DFT results

[HSE06] SrBi₂O₆ in No. 162, Mg incorporated on the Bi sublattice, 1 out of 6: computed widest gap near the Fermi level = 2.026 eV, computed gap between filled and empty levels = 2.026 eV, net spin moment of the cell = 3 μB, largest spin moment on one atom = 0.480 μB [experiment: undoped SrBi2O6 (P-31m): optical gap 1.93 eV (diffuse reflectance)]
[r²SCAN+SOC] Ti₈CN₄ in No. 115, Nb incorporated on the Ti sublattice (site 4 of 4), 1 out of 16: density of states within about 0.4 eV of the Fermi level = 0.524 states/eV per atom